At the hybrid DFT (HSE06) level, Ga2AlBAs4 (R3m) shows a mean electron effective mass of 0.14 electron masses.
At the LMBJ level, CaSrS2O8 (P-3m1) shows a mean electron effective mass of 1.02 electron masses.